Ti6C3N2 (C2/m) / r²SCAN / rate of change of the top mode's frequency with pressure 2.4 cm-1/GPa / Grüneisen constant of the highest-frequency vibration 0.74 / lowest mode gamma of vibrations at 50 cm-1 or higher 0.74 / bulk modulus 227 GPa
LiAsF6·3H2O (P63mc) / r²SCAN+rVV10 / rate of change of the top mode's frequency with pressure 9.0 cm-1/GPa / Grüneisen constant of the highest-frequency vibration 0.05 / lowest mode gamma of vibrations at 50 cm-1 or higher -1.28 / bulk modulus 23 GPa
CsGaS3 (P21/c) / r²SCAN+rVV10 / rate of change of the top mode's frequency with pressure 2.9 cm-1/GPa / Grüneisen constant of the highest-frequency vibration 0.10 / lowest mode gamma of vibrations at 50 cm-1 or higher 0.08 / bulk modulus 16 GPa
CsCl-type LaMg / r²SCAN / rate of change of the top mode's frequency with pressure 7.6 cm-1/GPa / Grüneisen constant of the highest-frequency vibration 1.30 / lowest mode gamma of vibrations at 50 cm-1 or higher 1.3 / bulk modulus 34 GPa
β-Ni2P2O7 / r²SCAN+U / rate of change of the top mode's frequency with pressure 7.0 cm-1/GPa / Grüneisen constant of the highest-frequency vibration 0.88 / lowest mode gamma of vibrations at 50 cm-1 or higher -1.2 / bulk modulus 148 GPa
forsterite (Mg2SiO4) (Pnma) / r²SCAN / rate of change of the top mode's frequency with pressure 5.2 cm-1/GPa / Grüneisen constant of the highest-frequency vibration 0.68 / lowest mode gamma of vibrations at 50 cm-1 or higher 0.03 / bulk modulus 130 GPa; vs lab value: bulk modulus 129 GPa
Cu6SnO8 (Fm-3m) / r²SCAN / rate of change of the top mode's frequency with pressure 5.9 cm-1/GPa / Grüneisen constant of the highest-frequency vibration 1.51 / lowest mode gamma of vibrations at 50 cm-1 or higher -1.4 / bulk modulus 151 GPa
Ba2GaNbO6 (Fm-3m) / r²SCAN / rate of change of the top mode's frequency with pressure 6.6 cm-1/GPa / Grüneisen constant of the highest-frequency vibration 1.46 / lowest mode gamma of vibrations at 50 cm-1 or higher 0.76 / bulk modulus 169 GPa
YIrAl (Pnma) / r²SCAN / rate of change of the top mode's frequency with pressure 4.1 cm-1/GPa / Grüneisen constant of the highest-frequency vibration 1.75 / lowest mode gamma of vibrations at 50 cm-1 or higher 1.2 / bulk modulus 129 GPa
Ti2In2N (R-3m) / r²SCAN / rate of change of the top mode's frequency with pressure 5.7 cm-1/GPa / Grüneisen constant of the highest-frequency vibration 1.12 / bulk modulus 110 GPa
BaGa4 (I4/mmm) / r²SCAN / rate of change of the top mode's frequency with pressure 7.3 cm-1/GPa / Grüneisen constant of the highest-frequency vibration 2.04 / lowest mode gamma of vibrations at 50 cm-1 or higher -0.2 / bulk modulus 54 GPa
Ti2VC2 (C2/m) / r²SCAN / rate of change of the top mode's frequency with pressure 4.3 cm-1/GPa / Grüneisen constant of the highest-frequency vibration 1.20 / lowest mode gamma of vibrations at 50 cm-1 or higher 0.43 / bulk modulus 197 GPa